A vacancy (VMo) in body-centered cubic Mo (ground-state configuration along the migration path) was studied in r2SCAN (remark: the same calculation in PBEsol missed its lab check), where its Ω$_{rel}$ equals -5.5 Å^3.
An yttrium monovacancy (VY) in C-type Y$_{2}$O$_{3}$ (ground-state configuration in each charge state) was studied in DD-r²SCAN (remark: not checked against measurements), where its algebraically smallest eigenvalue of P$_{ij}$, the elastic dipole tensor, in the -3 charge state with E$_{F}$ at the valence-band edge (positive if the crystal expands) equals 9.6 eV, its P$_{2}$ (principal elastic dipole components ordered P$_{1}$ ≤ P$_{2}$ ≤ P$_{3}$, positive = expansive), q = -3, E$_{F}$ = E$_{VBM}$ equals 9.6 eV and its highest elastic dipole principal value for the defect with charge -3, Fermi level at the top of the valence band (expansion positive) equals 21.3 eV.
Within rev-vdW-DF2//r²SCAN+rVV10, the reaction C2H4(g) → C2H4* (addition to dangling bonds; one C atom bonds to each site) at the two atoms of one dimer (bare Ge and bare Ge) on bare silicon (001) wafer surface, 2×1 reconstructed (surface cell area 2.36 nm²) (remark: not checked against measurements) is found to have an adsorption energy prior to reaction, negative for binding of -0.70 eV and an energy of reaction, from isolated reactants to product of -1.12 eV.
A C atom (in C2H6N; bonded to 3 H and N; one of 2 alike) of the adsorbed product of the step Ti(NMe2)4 → Ti(NMe2)3* + NMe2* on clean (111) surface of copper (adsorbed at a surface density of 1.14 × 10¹⁴ per cm²) was studied in PBEsol ΔSCF on r²SCAN+rVV10 geometries (remark: its lab check passed, but had no case like this; the product may have lower forms), where its carbon 1s electron binding energy below the Fermi level after calibration against a single experimental peak equals 285.09 eV.
A surface Ga atom (bonded to 3 N, and to O of the adsorbate; level with the adsorbate-free surface's top heavy atom) beside the adsorbed product of the step MoO2Cl2 → MoO2Cl* + Cl* on clean (10$\bar{1}$0)-oriented GaN surface (adsorbed at a surface density of 1.01 × 10¹⁴ per cm²) was studied in r²SCAN ΔSCF on r²SCAN+rVV10 geometries (remark: its lab check passed, but had no case like this; its calibration, in a metal, may not carry over; the product may have lower forms), where its Ga 2p3/2 XPS binding energy referred to the vacuum level of the surface before adsorption and calibrated to a single measured peak equals 1121.72 eV.
The hydrogen–carbon complex (H$_{i}$–C$_{i}$) in diamond cubic Si (Fd$\bar{3}$m, no. 227) (ground-state configuration in each charge state) was studied in HSE06 (remark: a charge isn't stable at this strain), where its thermodynamic transition level 0/-1 above the valence band edge for +2% biaxial strain on (001), in the most stable defect orientation equals 0.914 eV.
Within B2GP-PLYP-D3(BJ)//ωB97X-D3(BJ), the gas-phase ion-pair formation e⁻ + ZnH(NEtMe) → ZnH⁻ + NEtMe⁺ (rearranged) + e⁻ (remark: not checked against measurements) is found to have a 0 K thermochemical limit for the reaction of 7.49 eV.
Within RPBE + dilute-defect thermodynamics, a nickel monovacancy (VNi) in cubic NiAl (Pm$\bar{3}$m, no. 221) (remark: the same calculation in r2SCAN missed its lab check on diffusion in compounds) is found to have an apparent activation energy of defect formation at 300 °C in the perfectly stoichiometric compound of 0.61 eV, an Arrhenius formation energy at 300 °C in Al-rich material (0.2 at.% excess Al) of 0.00 eV and an Arrhenius formation energy at 300 °C in Ni-rich material (0.2 at.% excess Ni) of 0.92 eV.
Within ωB97M-V//ωB97X-D3(BJ), Mo(CO)3(NH3)⁻(g) → Mo(CO)2(NH3)⁻(g) + CO(g) (remark: not checked against measurements) is found to have a 0 K dissociation energy of 2.43 eV.
Within r²SCAN+rVV10, the reaction O-H* + MoOCl4 → O-MoOCl3* + HCl at a full inhibitor layer of bis(dimethylamino)dimethylsilane (bound by SiMe2(NMe2)2 + H* → SiC4H12N* + C2H7N; 2.1 per nm²) on a-SiO$_{2}$ slab with 4.1 surface OH per nm² (1.45 nm² surface unit cell) (remark: one patch of a glass that a learned potential made; the slab has a lower form) is found to have a transition-state H–Cl distance (reacting atoms) of 1.59 Å, a transition-state Mo–O distance (reacting atoms) of 2.07 Å, a minimum reacting O-H separation at the transition state among 3 of 1.06 Å, a reacting O-H distance at the transition state, longest of 3 of 1.39 Å and a transition-state Mo–Cl distance (reacting atoms) of 2.79 Å.
Within ωB97M-V//ωB97X-D3(BJ), the gas-phase dissociation FeCpH(CO)⁺ (rearranged) → FeCpH + CO⁺ (remark: not checked against measurements) is found to have a 0 K dissociation energy of 8.01 eV.
Within ωB97M-V/SMD//B3LYP-D4 with no outer waters, Zr(NH$_{2}$O)(OH)(H$_{2}$O)$_{5}$²⁺ (aq) (distorted dodecahedral, singlet, ligand bound by 1 O on N and 1 amine N; ligand, in any protonation state: hydroxylamine) is found to have a Wiberg bond order from Zr to the ligand's O on N of 0.71, a Zr–N(amine) Wiberg bond index of 0.46, a WBI(Zr–OH) of 0.87, a smallest Zr–O(water) Wiberg bond index (WBI) of 0.30 and a maximum zirconium–water bond order (Wiberg) of 0.34.
B2 MgAg (Pm-3m) (r2SCAN structure) was studied in PBEsol + Boltzmann transport with a constant relaxation time (remark: the same calculation in r2SCAN missed its lab check on Hall coefficients for a constant mean free path), where its weak-field ordinary Hall coefficient at 295 K equals -0.068 ×10⁻¹⁰ m³/C.
Within RPBE//rev-vdW-DF2, the reaction 2 MoOCl4(g) + 14/3 SiH3Cl(g) → MoSi2(s) + MoO2Cl2(g) + 8/3 SiCl4(g) + 7 H2(g) (remark: this method missed its lab check, putting depositions too far uphill) is found to have a ΔE$_{el}$ for the reaction of -4.93 eV, a Gibbs free energy change at 200 °C for gaseous reactants and products each at 1 bar of -6.75 eV, a Gibbs free energy change at 300 °C for gaseous reactants and products each at 1 bar of -7.08 eV and a Gibbs free energy change at 400 °C for gaseous reactants and products each at 1 bar of -7.42 eV.
Y-doped rutile TiO$_{2}$ with 2 Y replacing Ti and 1 O vacancy per 8 formula units (stress-free Imm2 phase, lowest-energy configuration sampled, parent rutile axes ordered a ≤ b) was studied in PBEsol (remark: the same calculation in PBEsol on the r2SCAN+rVV10 structure missed its lab check), where its optical dielectric constant ε$_{opt}$ (E ∥ a) equals 5.31, its high-frequency dielectric constant along b equals 5.31 and its cc component of the high-frequency dielectric tensor ε$_{∞}$ equals 5.90.
Within r²SCAN+rVV10, NEt3 adsorbed on diamond(100)-(2×1), with one H on each dimer atom (adsorbed without dissociation, 0.99/nm²) (remark: not checked against measurements) is found to have an E$_{ads}$ (negative for stable adsorption) of -0.50 eV.
Aniline adsorbed on AlN(0001), with NH2 on three in four of the top Al atoms and NH3 on the rest (1.00 nm² cell) was studied in optB88-vdW//r²SCAN+rVV10 (remark: not checked against measurements; the polar slab has an unscreened field), where its E$_{ads}$ of the molecule (negative = bound) equals -0.74 eV.
Within DLPNO-CCSD(T)/CBS//B3LYP-D4 plus ωB97M-V/SMD solvation, the reaction of HF$_{2}$⁻(aq) with the low-k SiOCH model cluster SiF$_{3}$-CH$_{3}$ that cleaves the Si–C bond (extra explicit waters: 4, etchant: 1 M, mechanism: associative) (remark: this method missed its lab check) is found to have a Gibbs free energy of activation ΔG‡ at 25 °C for the greatest climb from the reactants or any previously reached minimum of 121.0 kJ mol⁻¹ and a log10 of the reaction rate per bond in 1/s from the Eyring equation at 25 °C with 1 M etchant of -8.4.
Within r²SCAN on r²SCAN+rVV10 geometries, a C atom (bonded to 2 H and 2 C) of intact adsorbed Si(nPr)Cl3 on surface-hydroxylated m-HfO$_{2}$($\bar{1}$11) (2.3 OH_t and 2.3 OH_br per nm²) (adsorbed at a surface density of 0.76 × 10¹⁴ per cm²) (remark: at best metastable, as a reacted form is lower) is found to have a ground-state Bader charge of C of 0.07 e, an atoms-in-molecules (AIM) charge on C with the core vacancy present and its charge counted of -1.04 e and a gain in QTAIM electron population of the adsorbate due to the core hole (exaggerates the charge transfer) of 0.09.
A Zn atom (bonded to 3 O at 1.97 to 2.09 Å and 1 C at 2.04 Å; bonded to the added C; 3.8 Å into the amorphous InGaZn4O7 from the interface) at C on O's site with added H (charge 0; spin moment 1 μB; 1.4 Å into the amorphous InGaZn4O7 from the interface) in a stack of amorphous InGaZn$_{4}$O$_{7}$ capped with amorphous Al$_{2}$O$_{3}$ was studied in r²SCAN ΔSCF on HSE06 geometries (remark: atoms' shifts narrowly missed their lab check; one small model of the interface; the mean of any spin-split line; includes a wider rearrangement of the stack; a lower structure may be missing), where its Zn 2p XPS peak shift toward higher binding energy from the average position inside the amorphous InGaZn$_{4}$O$_{7}$ before the defect is introduced equals -0.14 eV.
Within LDA, Zn-doped, O-deficient anatase TiO$_{2}$ (2 Zn_Ti + 2 V_O in 8 f.u.) (space group P21, fully optimized lattice, most stable atomic arrangement found, axes referred to ideal anatase with a ≤ b) (remark: the same calculation in r2SCAN+rVV10 missed its lab check; the anatase cell is probably only metastable; the anatase cell is partly reconstructed) is found to have a soft phonon frequency for polarization along a of 461 cm-1, a polar soft-mode frequency ω$_{SM}$ along b of 111 cm-1, a soft-mode frequency along the c axis of 228 cm-1, an a-axis soft-mode contribution normalized to the a-axis ionic dielectric constant of 0.13, a fractional soft-mode contribution to ε$_{ion}$ along b of 0.26 and a fraction of the c-axis ionic permittivity due to the soft mode of 0.14.
Within HSE06-D3//r²SCAN+rVV10, AlEt3 adsorbed on β-Si3N4(0001) with 6.0 NH2 and 6.0 NH per nm² (coverage 0.67 per nm², intact) (remark: not checked against measurements; counts from the monomer, though the vapour can be largely dimers) is found to have an E$_{ads}$ (negative for stable adsorption) of -1.72 eV.
Within PBEsol, tetragonal P42/nmc Hf$_{0.5}$Zr$_{0.5}$O$_{2}$ with Ti substituting 37.5% of the cations (zero pressure, one Ti$_{12}$Hf$_{10}$Zr$_{10}$O$_{64}$ SQS) (remark: the same calculation in r2SCAN+rVV10 missed its lab check; the tetragonal cell is distorted, and is tetragonal only on average) is found to have a mean static dielectric constant at fixed strain of 45.1, a lowest principal static dielectric constant at constant strain of 22.6, a second-largest principal static permittivity at constant strain of 48.3 and a largest principal low-frequency dielectric constant, clamped (fixed strain) of 64.3.
V_O–2F complex near the interface of a-HfO$_{2}$ on a-In$_{2}$O$_{3}$ (depth in a-In$_{2}$O$_{3}$ = 0.6 Å, relative to interface 1) was studied in r2SCAN (remark: one site in one model; not checked against measurements), where its passivation energy gain relative to 2 free F atoms (positive = bound), for charge +1 both with and without the added atoms equals 8.65 eV and its passivation energy gain relative to 2 free F atoms (positive = bound), for charge 0 both with and without the added atoms equals 9.73 eV.